Simulation summary

Q: What does r²SCAN, from the optical spectrum give for Ag3Mg2O3 [R-3m]?
A: The ω$_{p}$,intra is 2.35 eV.

Task: estimate the r²SCAN, from the optical spectrum result for La$_{2}$AcPo$_{3}$ [Immm, no. 71].
Answer: ω$_{p}$,intra 4.33 eV

Task: estimate the r²SCAN+rVV10, from the optical spectrum result for Ba$_{3}$La$_{2}$Ge$_{2}$S$_{4}$ [R$\bar{3}$m, no. 166].
Answer: ω$_{p}$,intra 3.27 eV

Q: What does r²SCAN, from the optical spectrum give for Li$_{3}$CaY$_{12}$O$_{12}$N$_{4}$ [Im$\bar{3}$m, no. 229]?
A: The ω$_{p}$,intra is 4.00 eV.

Q: What does r²SCAN, from the optical spectrum give for Cu$_{3}$ScS$_{4}$ [I$\bar{4}$2m, no. 121]?
A: The ω$_{p}$,intra is 1.71 eV.

Task: estimate the r²SCAN+rVV10, from the optical spectrum result for CsCl-type HfCo.
Answer: ω$_{p}$,intra 4.80 eV

Task: estimate the r²SCAN, from the optical spectrum result for Cs$_{2}$LiCu$_{5}$Se$_{6}$ [Pmn2$_{1}$, no. 31].
Answer: ω$_{p}$,intra 2.05 eV

Task: estimate the r²SCAN, from the optical spectrum result for Ti$_{4}$Si$_{2}$N$_{7}$ [P$\bar{3}$m1, no. 164].
Answer: ω$_{p}$,intra 4.04 eV

Q: What does r²SCAN, from the optical spectrum give for Ba$_{5}$Bi$_{6}$O$_{18}$ [P321, no. 150]?
A: The ω$_{p}$,intra is 3.61 eV.

Task: estimate the r²SCAN, from the optical spectrum result for NbSe$_{5}$ [Cmcm, no. 63].
Answer: ω$_{p}$,intra 3.41 eV

Task: estimate the r²SCAN, from the optical spectrum result for MgTi4N5 [I4/m].
Answer: ω$_{p}$,intra 5.09 eV

Task: estimate the r²SCAN+rVV10, from the optical spectrum result for Mg$_{2}$ScS$_{3}$ [P6$_{3}$/mmc, no. 194].
Answer: ω$_{p}$,intra 1.72 eV